Simulation summary

We ran r2SCAN+rVV10 on the band of the umbrella of CH3 bonded to Si (3 modes per cell) at the reacting site after the step Si-H* + SiMe3(NMe2) → Si-SiMe3* + HNMe2 on Si(100)-(2×1) with the dangling bond of each dimer atom saturated by H (lateral cell size 1.2 nm²) (remark: not checked against measurements; the product may have lower forms) and found that its infrared intensity (per cell, field normal to the surface) is 7.3 km/mol.

When the band of the Hf-O stretch of O bonded to C and Hf (mixed with the skeletal bend at O bonded to C and Hf; one mode per cell) at the reacting site after the step O-HfCl3* + glycol → O-HfCl2(OCH2CH2OH)* + HCl (earlier: HfCl4 binds at O-H and loses Cl as HCl) on hydroxylated (101) face of α-cristobalite SiO2 with 4.9 OH nm⁻² present as single silanols (lateral cell size 1.6 nm²) is calculated with PBEsol (remark: not checked against measurements; another conformer than in r2SCAN+rVV10; the product may have lower forms), the infrared intensity (per cell, field normal to the surface) is 3.4 km/mol.

When the band of the bend of NH bonded to two Si (2 modes per cell) at the reacting site before the step Mo(CO)6 → Mo(CO)5* + CO on β-Si3N4(0001) (NH2: 6.0 nm⁻², NH: 6.0 nm⁻²) (lateral cell size 1.5 nm²) is calculated with rev-vdW-DF2 (remark: not checked against measurements), the infrared intensity (per cell, field normal to the surface) is 23 km/mol.

When the band of the C-H stretch of CH bonded to two C and two Ru (one mode per cell) at the reacting site after the step RuCp2 → C10H9Ru* + H* (RuCp2 dissociates at a C-H bond of a ring) on (2×2)-O/Ru(0001), 0.25 ML in hcp hollow sites (lateral cell size 1.0 nm²) is calculated with rev-vdW-DF2 (remark: not checked against measurements; the product may have lower forms), the infrared intensity (per cell, field normal to the surface) is 0.0 km/mol.